First-principles data

Compound & Symmetry & Functional & Result \\
\hline
intermetallic MgPdAu2 & P4/mmm, #123 & r²SCAN & L* 82; colour parameter a* 4; colour coordinate b* 9; chroma C* 10 \\
intermetallic ZrRh5In2 & I4/mmm, #139 & r²SCAN & nearest-neighbour bond length d(Rh–In) 2.77 Å; shortest Rh–Rh distance 2.77 Å; nearest-neighbour bond length d(Zr–Rh) 2.77 Å \\
cerium copper antimonide CeCuSb2 & P4/nmm, #129 & r²SCAN & mean atomic volume 24.3 Å³ per atom \\
titanium nickel antimonide Ti2Ni9Sb & P4/mmm, #123 & r²SCAN & L* 83; colour parameter a* 1; colour coordinate b* 0.00; chroma C* 1 \\
cesium silver zirconium selenide CsAg3ZrSe4 & P-43m, #215 & r²SCAN+rVV10 & E_hull 134 meV atom⁻¹; cohesive energy of the solid 3.78 eV/atom; ρ 4.93 g cm⁻³ \\
OsCl3F & Pmma & r²SCAN+rVV10 & calculated VBM–CBM gap 1.12 eV \\
intermetallic TaGa2Al & I-4m2, #119 & r²SCAN & elastic stiffness constant C11 271 GPa; elastic stiffness constant C12 116 GPa; elastic stiffness constant C13 60.3 GPa; elastic stiffness constant C33 298 GPa; elastic stiffness constant C44 97.7 GPa; elastic stiffness constant C66 139 GPa \\
Zr6C3O2N & C2/m, #12 & r²SCAN & L* 83; colour parameter a* -2; colour coordinate b* 41; chroma C* 41 \\
rubidium technetium hydride Rb3TcH8 & I-42m, #121 & r²SCAN & electric field gradient V_zz at Tc 9.69 ×10²¹ V/m²; Tc quadrupolar asymmetry parameter η_Q 0.00; magnitude of C_Q(Tc) 30.2 MHz; highest zero-field quadrupole resonance frequency of the Tc nuclei 5.04 MHz \\
AgMg2InS4 & I-42m & r²SCAN & shear elastic modulus 17.8 GPa; Young's modulus E 48.5 GPa; lateral contraction ratio ν 0.36; ρ 3.51 g cm⁻³; bulk modulus B 59.1 GPa; elastic anisotropy index Aᵁ 1.3 \\
ordered CaPd2Sb1.5As0.5 & P-4m2, #115 & r²SCAN & imaginary part of the dielectric constant due to interband transitions at 3 eV 7.8; imaginary part of the dielectric constant due to interband transitions at 5 eV 7.1 \\
AgBr4Cl & P-1, #2 & r²SCAN+rVV10 & mean atomic volume 29.2 Å³ per atom \\
intermetallic Ag5Al2 & C2/m, #12 & r²SCAN & electric field gradient V_zz at Al 0.14 ×10²¹ V/m²; Al quadrupolar asymmetry parameter η_Q 0.32; magnitude of C_Q(Al) 0.504 MHz; highest zero-field quadrupole resonance frequency of the Al nuclei 0.148 MHz \\
sodium bismuth neptunium sulfide Na3Bi2NpS6 & C2/m, #12 & r²SCAN & average Bader volume per Na atom 9.5 Å^3; average Bader volume per Bi atom 21.8 Å^3; average Bader volume per Np atom 21.1 Å^3; average Bader volume per S atom 32.4 Å^3 \\
ScCl & R-3m & r²SCAN+rVV10 & optical absorption per unit volume of a small spherical particle in water between 400 and 700 nm 22 μm²/μm³; optical absorption per unit volume of a small spherical particle in water between 700 and 1350 nm 5.9 μm²/μm³ \\
intermetallic La3Ni7Au2 & R-3m, #166 & r²SCAN & ΔE_f -0.33 eV/atom \\
intermetallic SrIr2Ga2 & Fddd, #70 & r²SCAN & DOS at the Fermi level 0.018 per eV per atom \\
intermetallic ZrCo2Sn2 & Pmmn, #59 & r²SCAN & zirconium 4d density of states at the Fermi energy per eV per zirconium atom 0.34; cobalt 3d density of states at the Fermi energy per eV per cobalt atom 0.38; tin 5s density of states at the Fermi energy per eV per tin atom 0.025; tin 5p density of states at the Fermi energy per eV per tin atom 0.18 \\
Zr3RhPt2Zn2Al & Amm2 & r²SCAN & Drude plasma energy ħΩ_p 3.53 eV; root-mean-square Fermi velocity 3.77 ×10⁵ m/s; resistivity–mean free path product (ρλ) 15.6 ×10⁻¹⁶ Ω m²; min. plasma freq. 2.77 eV; Drude plasma energy (maximum over directions) 4.69 eV; electrical resistivity times electron mean free path (ρ·λ) for transport along the best axis 9.62 ×10⁻¹⁶ Ω m² \\
mercury tin selenide HgSn4Se8 & R-3m, #166 & r²SCAN+rVV10 & hyperbolic window width 0.02 eV; average interband ε₂ between 800 and 2500 nm 5.5 \\
SrVTeO6 & P-31c & r²SCAN & density of states effective mass for electrons 18 mₑ; conduction-band effective DOS at 300 K 1.9e+21 cm^-3; separation between the lowest conduction band and the next one of the same spin 0.00 eV; hole effective mass 7.7 mₑ; density of states effective mass of holes 9.9 mₑ; N_v at 300 K 7.9e+20 cm^-3 \\
BaFe(AsO4)2 & C2, #5 & r²SCAN+U & electric field gradient V_zz at As 6.79 ×10²¹ V/m²; As quadrupolar asymmetry parameter η_Q 0.41; magnitude of C_Q(As) 51.1 MHz; highest zero-field quadrupole resonance frequency of the As nuclei 26.3 MHz \\
C20H16Cu2N4O21V8 & P-1, #2 & r²SCAN+rVV10 & net spin moment 0.00 μB per atom \\
Sr2Pd3SnGe4 & P-4m2 & r²SCAN & unscreened Drude plasma energy 4.29 eV; smallest eigenvalue of the unscreened plasma frequency tensor 2.88 eV; lowest plasmon frequency 13.02 eV; plasmonic figure of merit −ε′/ε″ at 633 nm 0.36; solar absorptance of an opaque sample 41 %; T_vis of a 10 nm film 34 % \\
Na2Cu(CO3)(PO4) & P21/m, #11 & r²SCAN & copper 3d occupation number per atom 9.0; centre of gravity of the occupied Cu 3d states with respect to the top of the valence band -2.94 eV; carbon 2p occupation number per atom 1.3; centre of gravity of the occupied C 2p states with respect to the top of the valence band -5.83 eV; phosphorus 3p occupation number per atom 1.0; centre of gravity of the occupied P 3p states with respect to the top of the valence band -4.95 eV \\
intermetallic Nb4Ru5Pt & C2/m, #12 & r²SCAN & elastic stiffness constant C44 103 GPa; elastic stiffness constant C55 97.1 GPa; elastic stiffness constant C66 120 GPa; elastic stiffness constant C15 19.2 GPa; elastic stiffness constant C25 10.8 GPa; elastic stiffness constant C35 -11.9 GPa \\
intermetallic Hf4RhAu & P4/mmm, #123 & r²SCAN & electric field gradient V_zz at Rh -3.15 ×10²¹ V/m²; Rh quadrupolar asymmetry parameter η_Q 0.00 \\
alpha'-Sr2SiO4 & Pnma & r²SCAN + SOC & r²SCAN bandgap including SOC 5.33 eV \\
Ag3ZrCl2F6 & C2/m, #12 & r²SCAN & mean atomic volume 17.5 Å³ per atom \\
NbO(AsO4) & Pnma, #62 & r²SCAN & nearest-neighbour bond length d(As–O) 1.66 Å; nearest-neighbour bond length d(Nb–O) 1.90 Å \\
Li2PaPuO6 & R-3 & r²SCAN & N_v at 300 K 3e+20 cm^-3; energy offset ΔE to the next same-spin valence band 0.00 eV; ΔE to VB top of opposite spin 0.76 eV \\
intermetallic Rh2NbSn & I4/mmm, #139 & r²SCAN & real relative permittivity (n² − k²) at 633 nm 12; imaginary part of the relative permittivity at 633 nm 21 \\